First-principles data

We ran GGA-PBEsol on Al<sub>7</sub>Ti<sub>2</sub>C [R-3m] and found that its average volume per atom is 15.4 Å³ per atom. When CdYKTe<sub>3</sub> [Cmcm] is calculated with r2SCAN+rVV10, the average volume per atom is 33.8 Å³ per atom. When hafnium oxysulfide [R-3m] is calculated with r²SCAN, the average volume per atom is 17.0 Å³ per atom. When ScTlO<sub>2</sub> [Pmn2<sub>1</sub>] is calculated with r²SCAN, the average volume per atom is 16.5 Å³ per atom.